Computed values

crystal	symmetry	case	theory	remark	result
transition state 1 in the aqueous-phase Si–O scission of the SiO2 model cluster SiF3-OSi(OH)3 by H3PO4	-	no further explicit waters, etchant at 1 mol/L, associative path; at this point: Si-O forms	ωB97M-V/SMD//B3LYP-D4	-	Si-O Wiberg bond order (bond to the leaving group) 0.74; intrinsic atomic orbital charge on the central Si 2.08 e; intrinsic atomic orbital charge on the leaving O -1.02 e; Si-O Wiberg bond order (forming bond) 0.24
CH3CH(CH3)CH3 on Al-terminated ZrAl3(110) with the ZrAl₃-type (D0₂₃) structure	-	-	RPBE//rev-vdW-DF2	the same calculation in rev-vdW-DF2 missed its lab check	adsorption energy (negative if bound) 0.14 eV; formation energy (against CH4(g) and H2(g)) 2.51 eV
amorphous InGaZnO4 with 6.9 OH per nm²	-	surface Ga atom (bonded to 4 O, and to N of the adsorbate; 0.9 Å below the adsorbate-free surface's top heavy atom) beside the adsorbed product of the step O-W(NtBu)2(NMe2)* + H2O → O-W(NtBu)2(OH)* + HNMe2 (earlier: W(NtBu)2(NMe2)2 binds at O-H and loses NMe2 as HNMe2), coverage 0.86 per nm²	PBEsol ΔSCF on r2SCAN+rVV10 geometries	its lab check passed, but had no case like this; one small patch, and a learned potential made the glass; the surface is metastable, as it has a lower form; the product may have lower forms	core-level Ga 2p3/2 binding-energy shift (relative to the substrate's own line) 0.08 eV
Si–Ge bond oxidation in SiH(GeH3)(OH)-GeH3 (SiGe model cluster) by aqueous ClO⁻	-	one-step oxidation, [etchant] = 1 M, 3 extra explicit H2O	PBE0-D3(BJ)/SMD//B3LYP-D4	this method missed its lab check; the change with temperature is unreliable; only the oxidant's O transfer was searched, and its Cl transfer may be much faster; ωB97M-V's barriers for Ge and SiGe are far above those from measured etch rates	log10 of the Eyring rate per bond in s⁻¹ (80 °C, 1 mol/L of etchant) 4.5
bare alpha-Al2O3(0001)	-	reaction AlCl3(PEt3)* + 3 H* (on O) → Al vacancy holding 3 H + AlCl3(PEt3)(g) at a top Al atom (originally bonded to 3 O), 1.37 nm² slab cell	ωB97M-V//r2SCAN+rVV10	not checked against measurements; a state may be metastable	desorption energy of the etch product 3.00 eV
C	Fd-3m, no. 227	N(C) defect, net magnetization 0 μB (q = +1), 1 μB (q = 0)	hybrid DFT (HSE06)	such energies were too low in their lab check	vertical emission energy if radiative (electron capture at charge +1) 0.55 eV; vertical photoionization energy (electron release from charge 0) 3.22 eV; vertical emission energy if radiative (hole capture at charge 0) 2.08 eV; vertical photoionization energy (hole release from charge +1) 4.75 eV
zinc-blende CdS	F-43m, no. 216	Sc(Cd) defect, best-case growth conditions for incorporation, μ_Sc = -3.16 eV and μ_Cd = 0 eV with the elemental standard states as zero	r2SCAN with HSE06 band edges	not checked against measurements	formation energy with Fermi level at valence band top (charge +1) -1.07 eV; formation energy with Fermi level in mid gap -0.02 eV
elementary step C2H4* → 2CH2* on the Ir(100) surface	-	-	optB88-vdW//rev-vdW-DF2	not checked against measurements	reaction energy (each species adsorbed separately) 0.02 eV